Calculated properties

Y$_{2}$ZrP$_{3}$ (I4/mmm), -1% equibiaxial strain in (001) by HSE06 => calculated bandgap energy 0.00 eV
CsRbCd2Bi2 (P4mm) by HSE06 => lowest ω$_{opt}$(Γ) (< 0 if imaginary) 13.66 cm-1
Ca10CuAg (I4/mmm), -2.4% biaxial strain in the (110) plane by PET-OMat-S (machine-learned potential) (remark: without LO-TO splitting) => highest optical phonon frequency at Γ 187 cm-1
Cu3Au-type MnNi$_{3}$, uniaxial [001] strain of +2% by HISS => maximum site-projected spin moment 4.068 Bohr magnetons; vs measured: unstrained MnNi3 (Pm-3m): ordered moment = 3.18 μB (for Mn, ordered alloy, average Mn moment)
VNbSiGe (Pmm2) by PBEsol => atomic volume 14.9 Å3/atom
Sc$_{2}$AlIn (Fm$\bar{3}$m) by HSE06 => atomic volume 20.8 Å3/atom
RhB2 (Pmmn) by r2SCAN+D3(BJ)+SOC => atomic volume 9.1 Å3/atom
Al$_{2}$SSe$_{2}$ (Cc), -1% equibiaxial strain in (010) by LDA => atomic volume 22.5 Å3/atom